{"compound": "Ca2YPt", "space_group": "P21/c", "method": "r2SCAN meta-GGA", "heat of formation [eV/atom]": -0.67}
{"compound": "trigonal Zr4In5N3", "space_group": "P-3m1", "method": "r2SCAN meta-GGA", "heat of formation [eV/atom]": -1.03}
{"compound": "delafossite CuTaN2", "method": "r2SCAN+rVV10", "heat of formation [eV/atom]": -0.74}
{"compound": "rhombohedral Y3ScO6", "space_group": "R-3", "method": "r2SCAN meta-GGA", "heat of formation [eV/atom]": -3.87}
{"compound": "tetragonal Ba2RhTaO6", "space_group": "P4/mmm", "method": "r2SCAN meta-GGA", "heat of formation [eV/atom]": -2.67}
{"compound": "tetragonal YZr2Ta3W4", "space_group": "P4/mmm", "method": "r2SCAN meta-GGA", "heat of formation [eV/atom]": 0.02}
{"compound": "tetragonal RhSbO4", "space_group": "I4_1md", "method": "r2SCAN+rVV10", "heat of formation [eV/atom]": -1.36}
{"compound": "tetragonal Ca2ScHfSb2", "space_group": "P-4m2", "method": "r2SCAN meta-GGA", "heat of formation [eV/atom]": -0.86}
{"compound": "orthorhombic Na2MoO4", "space_group": "Fddd", "method": "r2SCAN meta-GGA", "heat of formation [eV/atom]": -2.20, "lab value": "Na2MoO4 (Fd-3m): formation enthalpy = -364 kcal/mol (298 K)"}
{"compound": "rhombohedral LiCuNb2S4", "space_group": "R-3m", "method": "r2SCAN meta-GGA", "heat of formation [eV/atom]": -1.21}
{"compound": "tetragonal SrAl2Te4", "space_group": "I422", "method": "r2SCAN+rVV10", "heat of formation [eV/atom]": -0.99}
{"compound": "ZrTa3C4", "space_group": "Pm-3m", "method": "r2SCAN meta-GGA", "heat of formation [eV/atom]": -0.77}